DFT results

We ran PET-OMat-S (machine-learned potential) on CaNb$_{2}$Pt$_{2}$ in I4/mmm and found that its lowest optical phonon at the zone centre (negative if imaginary) is 77.13 cm⁻¹.

We ran r2SCAN meta-GGA on PbTi$_{2}$O$_{5}$ in Pmmn (under 6 GPa pressure) and found that its lowest optical phonon at the zone centre (negative if imaginary) is 31.00 cm⁻¹, its mean electronic relative permittivity is 5.935 and its long-wavelength refractive index (mean over directions) is 2.436.

When ScRh$_{3}$B$_{2}$ in P6/mmm (shear strain of +1.5% between the [0001] and [1-100] directions) is calculated with HSE06 hybrid DFT (remark: without LO-TO splitting), the highest zone-center phonon frequency is 643 cm⁻¹.

When LaYSbN$_{2}$ in I4mm is calculated with MACE-MPA-0 (machine-learned potential) (remark: doubtful: it relaxed to a cell whose proportions differ from the given one's by over 8%), the volume is 22.9 Å³ per atom.